- amorphous multicomponent oxide with In, Ga and Zn cations in a mole ratio of 5:1:6, Zn atom (bonded to 4 O at 1.93 to 2.00 Å), defect-free, melt-quenched sample 5: HSE06 on r²SCAN geometries (remark: such values missed their lab check; a learned potential made the glass) ⁶⁷Zn quadrupolar coupling constant C_Q 9.9 MHz
- amorphous gallium zinc oxide with an atomic Ga:Zn ratio of 2:1, Zn atom (bonded to 5 O at 1.95 to 2.45 Å), defect-free, melt-quenched sample 6: DFT (r2SCAN) (remark: such values missed their lab check; a learned potential made the glass) ⁶⁷Zn quadrupolar coupling constant C_Q 25.4 MHz, electric field gradient asymmetry parameter 0.72
- amorphous multicomponent oxide with In, Ga and Zn cations in a mole ratio of 4:1:1, Zn atom (bonded to 3 O at 1.88 to 1.98 Å), defect-free, melt-quenched sample 7: HSE06 on r²SCAN geometries (remark: such values missed their lab check; a learned potential made the glass) ⁶⁷Zn quadrupolar coupling constant C_Q 46.7 MHz
- amorphous gallium zinc oxide with an atomic Ga:Zn ratio of 1:1, Zn atom (bonded to 4 O; 2.44 Å from the defect) at interstitial H (charge +1; as a hydroxyl; nearest metals Ga at 2.4 Å, Zn at 2.4 Å, Ga at 2.7 Å, Ga at 2.7 Å and Zn at 2.9 Å): LAK on r²SCAN geometries (remark: such values missed their lab check; a learned potential made the glass; includes a lasting rearrangement of the glass; the sign means little, as η is near 1) ⁶⁷Zn quadrupolar coupling constant C_Q -20.8 MHz